We ran HISS + transition-state theory with r2SCAN prefactors on interstitial H in amorphous In-Mg oxide (In:Mg = 5:1) (145-atom sample no. 4) (remark: a learned potential made the glass; the activation energy is too high, to judge by measurements on In-Ga-Zn oxides) and found that its base-10 logarithm of the defect diffusivity in cm²/s at 100 °C in the +1 charge state is -15.8, its base-10 logarithm of the defect diffusivity in cm²/s at 200 °C in the +1 charge state is -12.7, its base-10 logarithm of the defect diffusivity in cm²/s at 300 °C in the +1 charge state is -10.6 and its base-10 logarithm of the defect diffusivity in cm²/s at 400 °C in the +1 charge state is -9.2. When interstitial H in amorphous Sn-Zn oxide (Sn:Zn = 1:1) (mean over samples) is calculated with DD-PBE0 + transition-state theory with r2SCAN prefactors (remark: a learned potential made the glass; the activation energy is too high, to judge by measurements on In-Ga-Zn oxides), the log10 defect diffusivity (cm²/s), 100 °C, EF at conduction band minimum, trapping at q = -1 is -17.8, the log10 defect diffusivity (cm²/s), 200 °C, EF at conduction band minimum, trapping at q = -1 is -14.3, the log10 defect diffusivity (cm²/s), 300 °C, EF at conduction band minimum, trapping at q = -1 is -12.1 and the log10 defect diffusivity (cm²/s), 400 °C, EF at conduction band minimum, trapping at q = -1 is -10.6. We ran r2SCAN + transition-state theory on interstitial H in amorphous In-Si-O with an In/Si atomic ratio of 5/1 (155-atom sample no. 1) (remark: a learned potential made the glass; the activation energy is too high, to judge by measurements on In-Ga-Zn oxides) and found that its base-10 logarithm of the defect diffusivity in cm²/s at 100 °C in the +1 charge state is -17.8, its base-10 logarithm of the defect diffusivity in cm²/s at 200 °C in the +1 charge state is -14.5, its base-10 logarithm of the defect diffusivity in cm²/s at 300 °C in the +1 charge state is -12.3 and its base-10 logarithm of the defect diffusivity in cm²/s at 400 °C in the +1 charge state is -10.7. When interstitial H in amorphous In-Ga-Zn oxide (In:Ga:Zn = 1:4:1) (mean over samples) is calculated with HSE06 (relaxed in HSE06) + transition-state theory with r2SCAN prefactors (remark: a learned potential made the glass; the activation energy is too high, to judge by measurements), the log10 defect diffusivity (cm²/s), 100 °C, EF at conduction band minimum, trapping at q = -1 is -19.7 and the log10 defect diffusivity (cm²/s), 200 °C, EF at conduction band minimum, trapping at q = -1 is -15.8. When interstitial H in amorphous In-Hf-Zn oxide (In:Hf:Zn = 3:1:2) (145-atom sample no. 2) is calculated with DD-PBE0 + transition-state theory with r2SCAN prefactors (remark: a learned potential made the glass; the activation energy is too high, to judge by measurements on In-Ga-Zn oxides), the base-10 logarithm of the defect diffusivity in cm²/s at 100 °C in the +1 charge state is -16.6, the base-10 logarithm of the defect diffusivity in cm²/s at 200 °C in the +1 charge state is -13.2, the base-10 logarithm of the defect diffusivity in cm²/s at 300 °C in the +1 charge state is -11.0 and the base-10 logarithm of the defect diffusivity in cm²/s at 400 °C in the +1 charge state is -9.5. When V_O in amorphous In-Ga-Zn-O (In:Ga:Zn = 2:3:1 at. ratio) (174-atom sample no. 4) is calculated with HISS + transition-state theory with r2SCAN prefactors (remark: a learned potential made the glass; not checked against measurements; corrected for the glass's own relaxation), the log10 defect diffusivity (cm²/s), 100 °C, EF at conduction band minimum, trapping at q = 0 is -22.6, the log10 defect diffusivity (cm²/s), 200 °C, EF at conduction band minimum, trapping at q = 0 is -17.9, the log10 defect diffusivity (cm²/s), 300 °C, EF at conduction band minimum, trapping at q = 0 is -14.9 and the log10 defect diffusivity (cm²/s), 400 °C, EF at conduction band minimum, trapping at q = 0 is -12.7.